Calculated properties

Q: What does DFT (PBEsol) give for Ba₂O₆TiV in #123 (+3% strain applied along the [001] axis)?
A: The computed Eg is 0.00 eV.

Q: What does rSCAN give for CoGeNiSi in #6 (+2% strain applied along the [001] axis)?
A: The computed Eg is 0.00 eV.

Task: estimate the SCAN result for pyrochlore Gd₂Mo₂O₇.
Answer: computed Eg 0.00 eV

Q: What does r2SCAN+rVV10 give for Ca2SnPbO6 in Fm-3m?
A: The computed Eg is 0.83 eV.

Task: estimate the AM05 result for AlCoLa₂O₆ in #123 (+2% (100) biaxial strain).
Answer: computed Eg 0.00 eV

Task: estimate the SCAN result for RhPt in R-3m.
Answer: computed Eg 0.00 eV

Task: estimate the DFT-LDA result for a free-standing 2D crystal of BiGaSe₂Te.
Answer: computed Eg 0.32 eV

Q: What does DFT (PBEsol) give for Na4Cr4PAs3 in Pmm2 (+2.4% uniaxial strain along [001], other dimensions held)?
A: The computed Eg is 0.00 eV.

Task: estimate the DFT (PBE) result for titanium orthosilicate in #109 (+1.5% (100) biaxial strain).
Answer: computed Eg 1.52 eV

Task: estimate the r2SCAN+D4 result for GaAlAs2 in P3m1.
Answer: computed Eg 1.25 eV

Q: What does MS2 give for ordered Hf₀.₅Zr₀.₅C in #166 (lattice parameters set to HfTiC₂ values)?
A: The computed Eg is 0.00 eV.

Q: What does DFT (PBEsol) give for niobium oxide arsenate in #129 (lattice parameters set to NbPO₅ values)?
A: The computed Eg is 3.45 eV.

Task: estimate the HSE06 hybrid DFT result for ordered Ga₀.₅Al₀.₅As₀.₅Sb₀.₅ in #156 (-2% (0001) biaxial strain).
Answer: computed Eg 1.03 eV

Q: What does optB86b-vdW give for As₂I₂SnZr in #10 (+3% (100) biaxial strain)?
A: The computed Eg is 0.00 eV.

Q: What does rSCAN give for tin carbide in #166?
A: The computed Eg is 0.00 eV.

Task: estimate the HSE06 hybrid DFT result for ordered MoS₀.₅Se₁.₅ in #187.
Answer: computed Eg 0.86 eV

Q: What does DFT (PBEsol) give for zinc-blende Si₀.₅Ge₀.₅?
A: The computed Eg is 0.47 eV.
In experiments on Si0.5Ge0.5 (alloy, amorphous), the optical gap is 1.45 eV (film, hydrogenated a-Si,Ge:H, about 50 at.% Ge, glow discharge, Tauc plot).

Q: What does DFT-LDA give for GeTi in #225 (lattice parameters set to ZrGe values)?
A: The computed Eg is 0.00 eV.

Q: What does DFT (PBEsol) give for ordered Cd₀.₇₅Zn₀.₂₅Se in #156?
A: The computed Eg is 0.57 eV.

Q: What does rev-vdW-DF2 give for a free-standing 2D crystal of ordered W₀.₅Mo₀.₅VO₅ (biaxial in-plane strain ε = +0.5%) (remark: doubtful: the gap is so narrow that the bands may be crossed or inverted)?
A: The computed Eg is 0.09 eV.

Task: estimate the r2SCAN meta-GGA result for AuH₄Na₃O₄ in #8.
Answer: computed Eg 0.46 eV

Q: What does GW (G0W0 from PBE) give for LiNbCl6 in R-3?
A: The computed Eg is 3.89 eV.

Q: What does HSEsol give for ordered Cd₀.₃₇₅Zn₀.₆₂₅S in #156 (+3% strain applied along the [1-100] axis)?
A: The computed Eg is 2.17 eV.

Q: What does r2SCAN meta-GGA give for GeSiTaTi in #59 (-1.2% (100) biaxial strain)?
A: The computed Eg is 0.00 eV.